First-principles data

bilayer of GaSe-type Ga2SSe (Se-Ga-Ga-S from the bottom) on GaS in AbbA BaaB stacking, sites lettered from the bottom, anions in capitals, strained to a common lattice by rev-vdW-DF2 (remark: not checked against measurements) => valence band edge referenced to the upper vacuum level -6.204 eV, conduction band minimum relative to the top vacuum level -4.456 eV